Calculated properties

RPBE//rev-vdW-DF2 predicts that the elementary step CHCC* + * → CH* + C2* on Si-terminated NiSi2(111) (remark: not checked against measurements) has a ΔE_rxn (species adsorbed separately) of 1.02 eV.
LC-ωPBE-D3(BJ)/SMD//B3LYP-D4 gives the cleavage of the W–O bond by aqueous OH⁻ in the WO2(OH)-OWO2OH cluster model of WO3 (4 further explicit waters, etchant at 1 mol/L, hydrolysis) (remark: this method missed its lab check; the metal has fewer neighbors than in many solids, so may react far more easily than its film; the metal may hold too few waters; ωB97M-V's barriers on metals are below measured ones; forms with a further bridge, which can be much lower, were left out) a Gibbs free energy of activation ΔG‡ at 25 °C for the greatest climb from the reactants or any previously reached minimum of 51.8 kJ mol⁻¹ and a log10 of the per-bond transition state theory rate in s⁻¹ at 25 °C in 1 M etchant of 3.7.
optB88-vdW on rev-vdW-DF2 geometries predicts that an ordered monolayer of the carboxylic acid C3H6O2 (R-COOH → RCOO* + ½ H2, R = ethyl) on bare TiN(100) (3.74 molecules per nm², 1 per cell) (remark: not checked against measurements) has a grafting energy per molecule from the vapour onto the ungrafted surface (favourable when negative) of -2.60 eV.
ωB97M-V/SMD//B3LYP-D4 with 12 explicit outer waters and a learned potential's vibrations gives the aqueous conversion of [PbF2(OH)]⁻ (trigonal pyramidal, singlet) to [PbF2(OH)(H2O)]⁻ (seesaw, singlet) (balanced by liquid water) (remark: not checked against measurements; unsure by about 10 kJ/mol) a Gibbs energy change under standard-state conditions at 25 °C of 25.0 kJ mol⁻¹.
optB88-vdW//r2SCAN+rVV10 predicts that the reaction [C7H17NO2Si]H* + HfCl4 → [C7H17NO2Si]HfCl3* + HCl at a full inhibitor layer of (3-aminopropyl)triethoxysilane (bound by APTES + H* → SiC7H18NO2* + C2H6O; 1.4 per nm²) on OH-terminated amorphous SiO2 (4.1 OH nm⁻²) (1.45 nm² cell) (remark: not checked against measurements; one patch of a glass that a learned potential made; the slab has a lower form) has a reaction energy to the fully separated products, referenced to the separated reactants of 0.62 eV.
PBE0-D3(BJ)//ωB97X-D3(BJ) gives the gas-phase ion-pair formation e⁻ + C6F12O → i-C3F7⁻ + CF3CF2CO⁺ + e⁻ (parent molecule: perfluoro(2-methyl-3-pentanone)) (remark: not checked against measurements) a 0 K thermochemical limit for the reaction of 9.33 eV.
LAK on r2SCAN geometries gives a Zn atom (bonded to 4 O; to 3 O without the defect; 2.79 Å from the defect) at interstitial H (charge -1; as a hydroxyl; nearest metals Ga at 2.5 Å, In at 2.6 Å, Zn at 2.8 Å, In at 3.0 Å and In at 3.1 Å) in low-density amorphous structure of InGaZnO4 at 5.24 grams per cubic centimetre (remark: such values missed their lab check; a learned potential made the glass; metals trap two of the electrons, and in HSE06 such forms are almost never as stable as charge +1) a ⁶⁷Zn quadrupole coupling C_Q (eQV_zz/h) of 47.3 MHz.
PBEsol ΔSCF on r2SCAN+rVV10 geometries gives a surface Zr atom (bonded to 6 O, and to N of the adsorbate; 1.2 Å below the adsorbate-free surface's top heavy atom) beside reacted trisilylamine (split into SiH3 (on O) and H6NSi2 (on Zr)) on bare monoclinic ZrO2(-111) (coverage 0.75 per nm²) (remark: its lab check passed, but had no case like this; its calibration, in a metal, may not carry over; other products may be lower; less sure for a transition metal in a compound) a Zr 3d5/2 core-electron binding energy (CEBE) from the adsorbate-free substrate's vacuum level on a scale anchored to one measured line of 186.15 eV.
RPBE + defect scattering theory gives Si vacancy in WSi2 [I4/mmm] (remark: not checked against measurements; only the initial slope, as a whole at.% may add far less; may not be converged with the cell's size) a direction-averaged residual resistivity per atomic percent in the dilute limit of 123 μΩ cm per at.%.
r2SCAN predicts that a symmetric Σ = 11 [1-10] tilt boundary on the (113) plane of b.c.c. Nb (remark: not checked against measurements) has a separation work with plain, relaxed crystal surfaces as the final state of 3.99 J/m² and a work of separation of the perfect crystal along the grain boundary planes of 5.12 J/m².
ωB97M-V/C-PCM//B3LYP-D4 gives the aqueous reaction H2O2 + W(O)2(OH)(OW(O)2(OH)) → W(O)2(OH)2 + W(O)2(OH)(OOH) (undissociated molecules at 1 mol/L in pure water, no explicit solvent) (remark: checked against only a few measurements) a ΔrG(25 °C) of 10.6 kJ mol⁻¹.
TASK gives B2 BeCu (remark: not checked against measurements) a ρ₀λ product (constant mean free path approximation) of 6.34 ×10⁻¹⁶ Ω m².